{"formula": "HgCd4STe4", "sg": "R3m", "case": "+0.8% biaxial strain in the (0001) plane", "xc": "MACE-MPA-0 (machine-learned potential)", "remark": "without LO-TO splitting", "ω_max(Γ) [1/cm]": 243}